Simulation summary

RbHgAlF₆ [P312], on the lattice of RbHgGaF6 by SevenNet-0 (machine-learned potential) => lowest optical phonon at the zone centre (negative if imaginary) 55.59 cm⁻¹